Computed values

[PBEsol on HSE06 geometries] SiO2 on Si(001) under 1.5% biaxial tension, Si dangling bond (backed by three Si, a centre of the Pb family) (charge 0; spin moment 1 μB; 0.9 Å into the Si from the interface; nearest its centre are Si at 0.0 Å, Si at 2.3 Å and Si at 2.3 Å) in a stack (remark: atoms' shifts narrowly missed their lab check; one small model of the interface): initial-state Si 2p binding-energy shift caused by the defect (mean over 3 atoms 3.8 Å from the defect's centre) = 0.02 eV, initial-state O 1s binding-energy shift caused by the defect (one atom 3.8 Å from the defect's centre) = 0.01 eV, initial-state Si 2p binding-energy shift caused by the defect (mean over 2 atoms 3.9 Å from the defect's centre) = 0.00 eV, initial-state Si 2p binding-energy shift caused by the defect (one atom 4.1 Å from the defect's centre) = 0.00 eV, initial-state O 1s binding-energy shift caused by the defect (mean over 2 atoms 4.2 Å from the defect's centre) = -0.01 eV, initial-state Si 2p binding-energy shift caused by the defect (one atom 4.3 Å from the defect's centre) = 0.00 eV